First-principles data

| Compound | Symmetry | Functional | Resistivity at 300 K [μΩ cm] |
|---|---|---|---|
| PbSc₃Te₆ | C2/m | GGA-PBEsol | 50.4 |